Calculated properties

transition-state theory on rev-vdW-DF2//r²SCAN+rVV10 (no better than guessing on published processes) gives the initial uptake of dichlorobis(cyclopentadienyl)hafnium after the inhibitor acetic acid (100 Pa; a layer with a one-molecule gap in each cell wherever it stays) on bare tungsten(110) versus amorphous SiO2, OH coverage 4.1 nm⁻² (under 10 Pa of precursor) (remark: this method missed its lab check on sticking probabilities; first steps on ideal surfaces, not a film's selectivity; one patch of a glass that a learned potential made; the reference surface relaxed to a lower form; the slab has a lower form; this approach missed its lab check on selectivity; uptake on SiO2 may be too high; uptake on W(110) is rough) a log10[uptake rate on W(110) / uptake rate on SiO2] at 150 °C of -17.8.